Calculated properties

Within DFT-r2SCAN, an In-on-Hf substitution neighboring interstitial Cu in monoclinic HfO2 (lowest formation energy configuration for each q) (remark: not checked against measurements) is found to have a (+2/+1) CTL above the VBM of 0.54 eV, a ∂(ε(+2/+1) − E_VBM)/∂P of -1 meV/GPa and a pressure dependence of the (+2/+1) level depth below EC, d(EC − ET)/dP of 6 meV/GPa.
a single W adatom on the Ta_0.75Ge_0.25 top layer of Ta(110) was studied in r2SCAN+rVV10 (remark: probably depends on the cell's size; the clean slab's structure differs between functionals; the added element's arrangement is assumed), where its nearest-neighbor Ta distance at the saddle point of the minimum-barrier hop equals 2.36 Å, its adatom height at the transition state of the easiest hop, relative to the clean surface's outermost atom equals 1.79 Å, its Bader charge at the transition state for the most favourable hop equals -0.49 e and its magnitude of the adatom's Hirshfeld spin moment at the transition state of the lowest-barrier hop equals 0.50 μB.
Within DFT-HSE06, a regular Al–O bond near the Al2O3/As-terminated In0.5Ga0.5As(001) interface (1.0 Å into the amorphous Al2O3 from interface 1, the upper As-terminated (001) face of In0.5Ga0.5As against Al2O3, total charge 0, reaction: Al-O + HCl → Al-Cl + H-O) (remark: one path at one site in one model; the bonds that change differ from those named; an end point may not be fully relaxed; not checked against measurements) is found to have an energy of the reaction-path end point relative to the neutral site and HCl at infinite separation of 0.25 eV.
Within RPBE//rev-vdW-DF2, the reaction Co(CH2CHCH2)(CO)3(g) + 3 O2(g) → Co(s) + 3 CO2(g) + 3 CO(g) + 5/2 H2(g) (remark: this method missed its lab check, putting depositions too far uphill) is found to have an electronic contribution to the reaction energy of -9.57 eV, a free energy change of the reaction at 200 °C, 1 bar of each gas of -12.76 eV, a free energy change of the reaction at 300 °C, 1 bar of each gas of -13.32 eV and a free energy change of the reaction at 400 °C, 1 bar of each gas of -13.88 eV.
Within r2SCAN+rVV10, an antiparallel bilayer of MgBr2 sliding from AbC AcB to AbC BaC stacking (sites lettered from the bottom, anions in capitals) (remark: not checked against measurements) is found to have a change in the electrostatic potential rise from the vacuum below to the vacuum above of 9.6 mV, a half the magnitude of the change in 2D out-of-plane polarization on switching of 0.043 pC/m, an interlayer binding energy per unit area of 11.00 meV/Å², a sliding barrier ΔE of 10.78 meV per unit cell, an areal sliding energy barrier of 0.853 meV/Å² and an interlayer shear strength of 197 MPa.
Within r2SCAN on HSE06 geometries, a Cr-on-Al substitution in wurtzite AlN (charge -1, spin 2, about C3v symmetry, nucleus: N with 3 Al at 1.86 Å and 1 Cr at 2.03 Å, 2.03 Å from the atom with the most spin) (remark: in a test radical the isotropic part was over 25% off the all-electron value) is found to have a ¹⁴N Fermi contact hyperfine constant of -1.45 MHz and a ¹⁴N dipolar HFCC A_dip (A∥ = A_iso + 2A_dip) of -0.54 MHz.
Within DFT-HSE06, Fe on Ga's site next to Zn on Ga's site in beta-Ga2O3 (C2/m) (charge 0, spin 2, on the Ga site with 4 O at a mean 1.84 Å and the Ga site with 6 O at a mean 2.00 Å, about C1 symmetry) is found to have a spin population summed over all Fe atoms of 3.60 electrons, a spin population summed over all Ga atoms of 0.03 electrons, a spin population summed over all O atoms of 0.36 electrons and a spin population summed over all Zn atoms of 0.00 electrons.
an O vacancy near the interface of HfO2 on SiO2 on Si(110) (0.5 Å into the amorphous SiO2 from interface 1, the upper (110) face of Si against SiO2, total charge 0, reaction: Si-Si + H2O → Si-OH + H-Si) was studied in DFT-r2SCAN (remark: one path at one site in one model; more than one step, with one saddle converged; not checked against measurements), where its transition-state energy, ETS, with the bare neutral site and H2O in the gas phase as the energy zero equals 2.84 eV.
A recoiling N atom in Si2N2O (sinoite structure, axes c < b < a, bonded to 3 Si, 200-atom cell at 0 K, kicked about 3° off [100], 59° from pointing at a bonded neighbour, on a line that passes 1.1 Å from the O atom 2.5 Å ahead) was studied in r2SCAN molecular dynamics, where its max. KE of any other atom (E_PKA = 11.9 eV) equals 0.8 eV, its max. KE of any other atom (E_PKA = 14.3 eV) equals 1.1 eV, its max. KE of any other atom (E_PKA = 17.2 eV) equals 1.8 eV, its max. KE of any other atom (E_PKA = 18.8 eV) equals 1.0 eV and its max. KE of any other atom (E_PKA = 20.6 eV) equals 1.7 eV.
Within DFT-r2SCAN, an O atom (bonded to 1 In and 2 Zn; 2.97 Å from the defect) at interstitial H (charge -1; as H on metal; nearest metals Zn at 1.6 Å, Zn at 1.7 Å, Zn at 2.8 Å, Zn at 3.1 Å and Zn at 3.2 Å) in amorphous InZnO_x (In/Zn = 1/3) (remark: not checked against measurements; a learned potential made the glass; usually not the lowest form at this charge; includes a lasting rearrangement of the glass; without the cell's charged background, about 0.2 eV higher per unit of positive charge; with the core hole its sign may differ) is found to have an O 1s XPS binding energy shift (initial-state approximation) referenced to the mean of all O sites in the defect-free film of 0.13 eV and an O 1s binding energy shift in the initial-state approximation, relative to the same atom without the defect of 0.37 eV.
Within RPBE//r2SCAN+rVV10, the reaction NH2(surface) + HF(g) → F(surface) + NH3(g) on rearranged form of α-cristobalite SiO2(101) with NH2, after replacing 1.2 NH2 per nm² by F (1.63 nm² cell) (remark: not checked against measurements; the surface is metastable, as it has a lower form) is found to have a mean energy of reaction for building up this coverage from zero of -0.97 eV and a mean energy of reaction for raising the coverage from 0.6 per nm² to this value of -1.06 eV.
Within r2SCAN+rVV10//rev-vdW-DF2, Pt(CH2CHCH2)(CH2CHCH)(a) → Pt(CH2CHCH2)(a) + CH2CHCH(a) on the platinum (111) surface (remark: the same calculation in rev-vdW-DF2 missed its lab check) is found to have an Ea from the adsorbed reactant of 0.37 eV.
Within r2SCAN with HSE06 band edges, an Au-on-Al substitution in monoclinic ScAl7N8 (scandium aluminum nitride) (Cm) (ordered compound, not a random alloy, Wyckoff site 2a, 4 × N at d_avg = 1.91 Å) (remark: such peaks were too low in GaN) is found to have a vertical emission energy for radiative electron capture by the -1 state of 2.16 eV.
Within DFT-r2SCAN, a Na-on-Cu substitution neighboring interstitial H in cuprite Cu2O (charge +1, atom: O with 1 H at 0.98 Å, 3 Cu at 1.90 to 1.96 Å and 1 Na at 2.32 Å, 1.0 Å from the defect) is found to have a QTAIM atomic charge of O in the ground state of -1.25 e and an O Bader charge variation ΔQ with respect to the perfect lattice of -0.15 e.
Within rev-vdW-DF2, HCOOH(ads) → CHOH(ads) + O(ads) on Ru(0001) with 2.9 nm⁻² of preadsorbed trimethylenemethane (1.02 nm² cell, tmm: trimethylenemethane) (remark: the barrier may be too high, as the path starts above the reactants' lowest state) is found to have an O–C distance in the transition state, breaking bond of 1.96 Å, a rigid-slab imaginary frequency at the first-order saddle point, given as a positive number of 417 cm^-1, a net Bader charge on the adsorbate in the activated complex of -0.83 e and a ΔE_ZPE‡ for the forward reaction of -0.05 eV.
a V_O–2H complex near the interface of SiO2 on the polar GaN faces (amorphous SiO2 on GaN(000-1) (N face), interface no. 2, 1.4 Å from the interface into the SiO2) was studied in HISS (remark: one site in one model; includes a wider rearrangement of the stack; the same calculation in HSE06 missed its lab check), where its (+2/0) charge transition level above the VBM of GaN equals 2.70 eV.
Within RPBE//rev-vdW-DF2, the dissociation of adsorbed HCOOH to adsorbed HCO and OH on the Mo(110) surface with N(CH3)2 preadsorbed at a coverage of 4.5 nm⁻² (1.12 nm² of surface per periodic cell) (remark: the layer rearranges into a higher form than its reference, and a lower one may exist; any barrier to entering the layer is left out) is found to have an ETS − E(gas-phase reactant) of 1.04 eV.
Cd on In's site in bixbyite In2O3 (Ia-3) (charge 0, spin 1/2, on the In site with 6 O at a mean 2.19 Å, about C2 symmetry, nucleus: In with 6 O at 2.14 to 2.23 Å, 4.33 Å from the atom with the most spin, mean of 2 alike) was studied in r2SCAN on HSE06 geometries (remark: the sign means little, as η is near 1), where its quadrupolar coupling constant CQ of ¹¹⁵In equals 119 MHz.
Within rev-vdW-DF2, CHCCHC adsorbed on Al/Cu-terminated θ-CuAl2(101) is found to have a shortest adsorbate-to-substrate C–Al bond distance of 2.02 Å, a shortest adsorbate-to-substrate C–Cu bond distance of 2.08 Å, a d_max(C-C) within the adsorbate of 1.49 Å and a d(C–H) in the adsorbate of 1.10 Å.
Within HSE06 on r2SCAN geometries, an O atom (bonded to 2 In and 2 Zn; 2.94 Å from the defect) at an O vacancy (charge 0; the missing O was bonded to 3 In; nearest metals In at 1.5 Å, In at 1.9 Å, In at 2.7 Å, In at 2.8 Å and Zn at 2.9 Å) in amorphous InZnO_x (In/Zn = 5/1) (remark: such values missed their lab check; a learned potential made the glass) is found to have a ¹⁷O quadrupolar coupling constant C_Q of -1.87 MHz.
one Nb atom replacing an N atom in the topmost plane of the TiN(100) surface (Nb moves off-site on relaxation) was studied in rev-vdW-DF2, where its h_Nb above the clean-surface top atomic plane equals 1.25 Å, its Nb displacement from the ideal lattice site equals 1.25 Å, its distance between Nb and the closest Ti atom equals 2.59 Å, its QTAIM charge of Nb equals -0.62 e and its largest atomic displacement in the host lattice equals 0.10 Å.
A Cu-on-Sn substitution in tetragonal rutile SnO2 (q = -1, 2 unpaired spins) was studied in DFT-r2SCAN, where its Cu–O distance to the 2 nearest O neighbors equals 2.02 Å, its radial force constant kr between Cu and each of its 2 nearest O neighbours equals 2.6 eV/Å², its d(Cu–O) for the 3rd–6th nearest O atoms equals 2.03 Å and its Cu–O bond-stretching force constant k (3rd–6th closest O atoms) equals 2.9 eV/Å².
Within HSE06 on r2SCAN geometries, Zn2SnO4 (P4122) doped with 3.1×10^21 cm^-3 Hf on Zn sites (12.5% substitution) (periodic supercell, dopant charge state q = 0, site next to 6 O, undoped r2SCAN cell parameters, site point group 1, SOC not included) (remark: not checked against measurements; another form is close in energy, and other methods may prefer it) is found to have a calculated first moment of the lowest in-gap impurity band above the VBM of 0.14 eV, a calculated minimum energy of the lowest impurity band in the band gap, measured from the valence band maximum of 0.02 eV, a calculated upper edge of the lowest in-gap impurity band above the VBM of 0.23 eV, a filling of the lowest impurity band in the gap of 100 %, a fraction on Hf of the lowest impurity band in the gap of 1 % and a share on Hf's neighbours of the lowest impurity band in the gap of 13 %.
Within DFT-r2SCAN, an O vacancy defect neighboring an O vacancy defect in HfZrO4 (hafnium zirconium oxide) (Pc) (O sites coordinated by 2 Hf + 1 Zr (mean bond 2.11 Å) and by 2 Hf + 2 Zr (mean bond 2.19 Å), magnetic moment 0 μB for q = +2 and 1 μB for q = +1) (remark: a lower electronic state was found; such barriers missed their lab check, and real ones can be far lower) is found to have a Marcus barrier height for electron trapping at the defect with charge +2 of 0.02 eV.
Within rev-vdW-DF2 on r2SCAN+rVV10 geometries, one N2 molecule in BSG oxide with a 4:15 B-to-Si atomic ratio (simulation cell Si30B8O72) (at the minimum-energy site of one simulation cell, centre 3.4 Å from the closest atom of the guest-free glass, closest contact N···O = 3.21 Å) (remark: not checked against measurements; the glass is a bond-switching model) is found to have an incorporation energy relative to the isolated gas species (negative if bound) of -0.29 eV.
The reaction Co(THF)2* + 2 Cl* → CoCl2(THF)2(g) at the added Co atom (originally bonded to 4 Cl) on CoCl2(10-14) with one added CoCl2 unit (simulation cell with a 1.49 nm² cross-section parallel to the surface) was studied in RPBE//r2SCAN+rVV10 (remark: not checked against measurements; its electronic state is in doubt), where its energy change on desorption of the etch product equals -0.06 eV.
Within HISS, substitutional Pt neighboring interstitial C in diamond cubic Si (Fd-3m) (overall spin moment 1 μB when the defect charge is +1, 0 μB when it is 0, metastable arrangement when it is +1) (remark: the same atoms are lower as another defect; the spin is unsure) is found to have a generalised configuration coordinate offset ΔQ between the +1 and 0 charge states of 1.61 amu^½ Å and a maximum displacement of any atom between the q = +1 and q = 0 geometries of 0.13 Å.
Within r2SCAN+rVV10, a single Ga adatom on the Ag(111) surface is found to have a nearest-neighbor Ag distance at the lowest-energy site of 2.65 Å, a height h at the preferred adsorption site, above the top atom of the clean surface of 2.03 Å, a net atomic charge from Bader analysis at the most stable site of 0.33 e, an adatom local spin magnetic moment, magnitude, by Hirshfeld analysis at the energetically most favorable site of 0.00 μB and a relative energy of the hcp site with respect to the fcc site of 0.021 eV.
The reaction Zr(OCH3)2* + F* + Si(CH3)3(OCH3)(g) → Zr(OCH3)3* + SiF(CH3)3(g) at a top Zr atom (originally bonded to 6 F) on amorphous ZrF4 (1.39 nm² cell) was studied in ωB97M-V//r2SCAN+rVV10 (remark: not checked against measurements; a state may be metastable; one site of one small amorphous model), where its ligand uptake energy (negative = exothermic) equals -0.22 eV.
a free-standing (110) film of 6 cation layers cut from rutile (P42/mnm) TiO2 (2×1 cell, bare, doped with 2 Y for Ti and 1 O vacancy per 38 Å² cell, dopants in the second cation layer) was studied in one-shot HSE06 on r2SCAN+rVV10 orbitals and geometries (remark: the same calculation in r2SCAN+rVV10 missed its lab check), where its dopant segregation energy E_seg referenced to the film's middle layers (negative when segregation is favoured) equals -0.277 eV per Y.
A Zn atom (neighbours O at 1.95, 1.96 and 2.00 Å; H at 1.66 Å; nearest metal Zn at 2.76 Å; 1.66 Å from the defect) at an O vacancy holding one H (charge +1; as H on metal; the missing O was bonded to 1 Ga and 3 Zn; nearest metals Zn at 1.8 Å, Zn at 2.0 Å, Zn at 2.3 Å, Ga at 2.9 Å and Zn at 3.4 Å) in amorphous 2:1:3 indium-gallium-zinc oxide was studied in HSE06 on r2SCAN geometries (remark: such values missed their lab check; a learned potential made the glass), where its ⁶⁷Zn quadrupolar coupling constant C_Q equals 9.6 MHz and its quadrupole asymmetry parameter η equals 0.68.
Within G0W0@ωB97X-D3(BJ)//ωB97X-D3(BJ), gaseous CoCl2(PH3) (name: dichloro(phosphine)cobalt) (remark: not checked against measurements) is found to have a vertical ionization energy from occupied level 19 (counted from the HOMO, degenerate levels as one) of 14.6 eV, a vertical ionization energy from occupied level 20 (counted from the HOMO, degenerate levels as one) of 15.0 eV, a vertical ionization energy from occupied level 21 (counted from the HOMO, degenerate levels as one) of 15.1 eV, a vertical ionization energy from occupied level 22 (counted from the HOMO, degenerate levels as one) of 15.6 eV, a vertical ionization energy from occupied level 23 (counted from the HOMO, degenerate levels as one) of 15.6 eV and a vertical ionization energy from occupied level 24 (counted from the HOMO, degenerate levels as one) of 22.8 eV.